DFT results

Formula, Symmetry, System, Method, Workfunction [eV]
AlBeTa4, No. 124, (201) facet, DFT-r2SCAN, 4.12